Task: estimate the rev-vdW-DF2 result for an ordered monolayer of the carboxylic acid C19H38O2 (R-COOH → RCOO* + H*, R = octadecyl, H* on a surface anion) on bare (-111)-oriented monoclinic HfO2 surface (2.29 molecules per nm², 1 per cell) (remark: this kind of calculation missed its lab check).
Answer: SAM thickness (uncoated surface's top atom to molecules' top atom, H atoms excluded) 10.6 Å

Q: What does rev-vdW-DF2 give for an ordered monolayer of the thiol C11H22S (R-SH → RS* + H*, R = undec-10-enyl, H* on a surface anion) on unfunctionalized Cu2O(111) (3.23 molecules per nm², 1 per cell) (remark: this kind of calculation missed its lab check; a non-stoichiometric surface may be more stable; includes a rearrangement of the surface)?
A: The SAM thickness (uncoated surface's top atom to molecules' top atom, H atoms excluded) is 9.9 Å.

Q: What does rev-vdW-DF2 give for an ordered monolayer of the carboxylic acid C12H24O2 (R-COOH → RCOO* + ½ H2, R = undecyl) on bare Mo(110) surface (4.09 molecules per nm², 2 per cell) (remark: this kind of calculation missed its lab check; a carboxylate has bent over, and binds through its carbon too)?
A: The SAM thickness (uncoated surface's top atom to molecules' top atom, H atoms excluded) is 12.0 Å.

Task: estimate the rev-vdW-DF2 result for an ordered monolayer of the alkyne C12H5F17 (Si-H* + R-C≡CH → Si-CH=CHR*, R = 1H,1H,2H,2H-perfluorodecyl) on H/Si(111) (1 ML, on-top sites) (2.61 molecules per nm², 1 per cell) (remark: this kind of calculation missed its lab check).
Answer: SAM thickness (uncoated surface's top atom to molecules' top atom, H atoms excluded) 12.7 Å